| crystal | space group | system | functional | remark | result |
|---|---|---|---|---|---|
| bare Si(100), with buckled dimers (p(2×2)) | - | C atom (in C2F3O2; bonded to 3 F and C) of reacted CF3COOH (split into C2F3O2 (on Si) and H (on Si)), coverage 0.85 per nm² | PBEsol ΔSCF on r2SCAN+rVV10 geometries | not checked against measurements; other products may be lower; less sure, as electrons probably drifted into a level that the hole pulls down | C 1s core-electron binding energy shift (ΔCEBE) relative to C bound to 3 F and C in an isolated CF3COOH molecule -2.58 eV |
| alpha-Ga2O3 | R-3c | arsenic substituting for gallium (As_Ga), q = +2, w/o free-carrier scattering, directional avg. | r2SCAN + T-matrix and Boltzmann transport | this method missed its lab check on dopants that give free carriers; the defect's scattering is probably a little low | lattice thermal conductivity (LTC) with 1 × 10^17 defects/cm^3 at room temperature 16.3 W/m·K; phononic thermal conductivity at room temperature with 1 × 10¹⁸ defects per cubic centimeter 16.3 W/m·K; phonon contribution to the thermal conductivity at room temperature with 1 × 10¹⁹ defects per cm³ 16.2 W/m·K; κ_latt(300 K) at a defect concentration of 1×10²⁰ cm⁻³ 15.4 W/m·K; κ_lat(300 K) at a defect concentration of 1×10²¹ cm⁻³ 11.4 W/m·K |
| O at the (10-12)[1-210] symmetric tilt grain boundary in hcp Ti | - | one solute atom per 0.81 nm² | DFT-r2SCAN | this method missed its lab check; the host has moments that may be an artifact | minimum segregation energy over all sites, relative to an interstitial site in bulk Ti (negative if bound) -0.10 eV |
| bare TiN(100) | - | butylphosphonic acid adsorbed, 1.16 nm² cell | r2SCAN+rVV10 | the adsorbed molecule has all but reacted | difference in cell dipole moment, after minus before adsorption (positive if its positive end points outward) -0.07 e Å; work function change upon adsorption 0.08 eV; ZPE correction to the adsorption energy 0.09 eV; harmonic-limit adsorption entropy at 250 °C, 1 bar -246 J/(mol K) |
| In-Ga-Zn oxide (amorphous, 10:1:1 metal atomic ratio) | - | O atom (bonded to 3 In; 3.88 Å from the defect) at interstitial H (charge -1; as H on metal; nearest metals In at 1.9 Å, In at 1.9 Å, In at 2.4 Å, Zn at 2.7 Å and In at 3.0 Å) | DFT-r2SCAN | such values missed their lab check; a learned potential made the glass; usually not the lowest form at this charge | ¹⁷O NMR quadrupolar coupling parameter C_Q 6.06 MHz; η (EFG) 0.18 |
| H2S adsorbed on the hydroxylated bixbyite Y2O3 (111) surface (3.1 bridging OH nm⁻²) | - | coverage 0.52 per nm², reacted: split into SH (on Y) and H (on O), 1 S-H bond opened | r2SCAN+rVV10 | not checked against measurements; other products may be lower | energy of reactive adsorption from the gas phase, negative for exothermic adsorption -2.05 eV |
| the second transition state in the aqueous cleavage of the Si-N bond of Si(OH)3-NH2 (a cluster model of silicon nitride) by water (helped by NH4⁺) | - | 3 further explicit waters, etchant at 1 mol/L, associative path; at this point: 2 H transfers | ωB97M-V/SMD//B3LYP-D4 | - | Wiberg bond index of the Si–N bond to the leaving group 0.44; partial charge on the central Si from IAO population analysis 1.87 e; q_IAO(leaving N) -0.77 e |
| surface-hydroxylated (0001) α-Al2O3 (areal density of bridging OH = 15.3 nm⁻²) | - | Zr atom (in Cl2Zr; bonded to 2 Cl, and to 4 O of the surface) of the adsorbed product of the step O-H* + O-ZrCl3* → (O)2ZrCl2* + HCl (earlier: ZrCl4 binds at O-H and loses Cl as HCl), adsorbate coverage of 0.73 per nm² | PBEsol ΔSCF on r2SCAN+rVV10 geometries | its lab check passed, but had no case like this; its calibration, in a metal, may not carry over; the product may have lower forms; less sure for a transition metal in a compound | Zr 3d5/2 BE (vs. E_vac of the adsorbate-free surface, one-point calibration to experiment) 185.38 eV |